First-principles data

- amorphous SiO2 surface with 4.1 OH groups per nm², band of the bend of OH bonded to Si (the lower in wavenumber of 2 such; 2 modes per cell) at the reacting site after the step O-H* + SiMe3(NEt2) → O-SiMe2(NEt2)* + CH4, A_cell = 1.5 nm²: rev-vdW-DF2 (remark: not checked against measurements; one small patch, and a learned potential made the glass; the product may have lower forms) infrared intensity (per cell, field normal to the surface) 72 km/mol
- H-passivated Si(100)-2×1 surface made up of H–Si–Si–H dimers, band of the symmetric stretch of H bonded to two B (the higher in wavenumber of 2 such; one mode per cell) at the reacting site after the step Si-H* + B2H6 → Si-B2H5* + H2, A_cell = 1.2 nm²: GGA-PBEsol (remark: not checked against measurements; the product may have lower forms; rough, from few k-points) infrared intensity (per cell, summed over both in-plane directions) 12 km/mol